Computed values

Formula & Symmetry & Functional & Result \\
\hline
Cu$_4$Sr$_3$Ge$_4$ & Immm, orthorhombic & r2SCAN & orbital-resolved DOS at E$_F$ for Sr 4d (eV⁻¹ per Sr atom) 0.38; orbital-resolved DOS at E$_F$ for Cu 3d (eV⁻¹ per Cu atom) 0.14; orbital-resolved DOS at E$_F$ for Ge 4s (eV⁻¹ per Ge atom) 0.023; orbital-resolved DOS at E$_F$ for Ge 4p (eV⁻¹ per Ge atom) 0.58 \\
NdMgNi4H4 & Pmn21 & r2SCAN & orbital-resolved DOS at E$_F$ for Nd 5d (eV⁻¹ per Nd atom) 0.20; orbital-resolved DOS at E$_F$ for Ni 3d (eV⁻¹ per Ni atom) 0.32; orbital-resolved DOS at E$_F$ for H 1s (eV⁻¹ per H atom) 0.036 \\
Co3Rh2Ga8 & Cmmm & r2SCAN & orbital-resolved DOS at E$_F$ for Co 3d (eV⁻¹ per Co atom) 0.74; orbital-resolved DOS at E$_F$ for Rh 4d (eV⁻¹ per Rh atom) 0.40; orbital-resolved DOS at E$_F$ for Ga 4s (eV⁻¹ per Ga atom) 0.029; orbital-resolved DOS at E$_F$ for Ga 4p (eV⁻¹ per Ga atom) 0.21 \\
Fe$_{10}$ScSi$_2$ & Immm, orthorhombic & r2SCAN & orbital-resolved DOS at E$_F$ for Sc 3d (eV⁻¹ per Sc atom) 0.50; orbital-resolved DOS at E$_F$ for Fe 3d (eV⁻¹ per Fe atom) 0.50; orbital-resolved DOS at E$_F$ for Si 3p (eV⁻¹ per Si atom) 0.32 \\